First-principles data

crystal	space group	theory	modulus of rigidity (G) [GPa]	elastic modulus [GPa]
lanthanum tin oxide (La₂SnO)	Cmcm	r2SCAN	32	82